formula  symmetry  system  method  remark  result
W2Pt4Ni3  #12  +2.4% [100] uniaxial strain  PET-OMat-S (machine-learned potential)  -  volume 14.1 A^3/atom
CaGe3Te4  #6  -  HSE06  -  E_f -0.46 eV/atom
Sc2Hg3Sb4  #215  -  HSE06  -  theoretical Eg 0.95 eV
TaPt7  #139  -  PBEsol  doubtful  near-Fermi-level density of states (DOS, window half-width ≈ 0.2 eV) 0.814 states/eV per atom
LuMn4Cu3O12  #204  -  r2SCAN  -  volume 9.5 A^3/atom
BaSr3Pd  #107  -  r2SCAN  -  near-Fermi-level density of states (DOS, window half-width ≈ 0.2 eV) 0.664 states/eV per atom; G_VRH 9.66 GPa; Young's modulus (Voigt–Reuss–Hill average) 23.75 GPa; elastic tensor component C11 32.46 GPa; elastic tensor component C12 10.15 GPa; elastic tensor component C13 7.51 GPa
Li6AsSb  #187  -  r2SCAN  -  elastic tensor component C13 2.23 GPa; elastic tensor component C33 84.74 GPa; elastic tensor component C44 18.85 GPa; VRH Poisson's ratio 0.172; longitudinal sound velocity vl (polycrystalline) 5.012 km s⁻¹; S-wave velocity of the polycrystalline material 3.154 km s⁻¹
Sr2HfTiO6  I4/m  +3% shear strain between [001] and [110]  SG4  -  conduction-band effective mass 0.73 m0